Computed values

[r2SCAN+rVV10] bare monoclinic-phase HfO2 (001) substrate, surface O atom (bonded to 2 Hf, and to Hf of the adsorbate; 0.2 Å above the adsorbate-free surface's top heavy atom) beside intact adsorbed HfCl4, 0.95 nm⁻² coverage (remark: the surface is metastable, as it has a lower form; partly dissociated, with a bond stretched by over 18%; a bond of the surface opens): length of the shortest oxygen–hafnium bond = 2.07 Å, maximum O–Hf bond length = 2.13 Å, O–Hf bond length to the adsorbate = 1.98 Å